Calculated properties

When a missing potassium atom (v_K) in KLaTe2 in R-3m, #166 is calculated with HSE (remark: further charges may be stable), the transition level above valence band (+1/-1) is 0.20 eV and the transition level below conduction band (+1/-1) is 2.00 eV. We ran r²SCAN on the (010) surface of Bi6Cr2O15 in Ccc2 (ending in O over Bi, from the bulk band edges) and found that its ionization potential is 6.6 eV. We ran r²SCAN with HSE06 band edges on substitutional carbon on the antimony site (C_Sb) in Y3Au3Sb4 in I-43d, #220 (optimal growth conditions for forming the defect) (remark: further charges may be stable) and found that its formation energy with Fermi level at valence band top (charge +3) is 4.30 eV, its formation energy with Fermi level at valence band top (charge +2) is 3.75 eV, its formation energy with Fermi level at valence band top (charge +1) is 3.64 eV, its formation energy with Fermi level at valence band top (charge 0) is 4.45 eV and its formation energy with Fermi level at valence band top (charge -1) is 5.09 eV. When substitutional nitrogen on the sulfur site (N_S) in SrCa5S6 in C2/m, #12 (8j site at (0.24, 0.33, 0.75)) is calculated with HSE, the transition level above valence band (+2/0) is 0.89 eV, the transition level below conduction band (+2/0) is 2.53 eV, the transition level above valence band (0/-1) is 1.48 eV and the transition level below conduction band (0/-1) is 1.94 eV.